Calculated properties

Compound; Case; Functional; Remark; log10 of the fraction of gas-phase collisions with the surface that lead to reaction at 300 °C
the reaction Mo((CH3)3CN)2(N(CH3)2)2* → Mo(CH3C(CH2)(CH3)N)((CH3)3CN)(N(CH3)2)2* + H* on Mo(110) precovered with 11.4 Si per nm²; 1.75 nm² cell; harmonic transition-state theory on RPBE//rev-vdW-DF2; may be too fast, as any rise to the separated fragments isn't counted; -34.0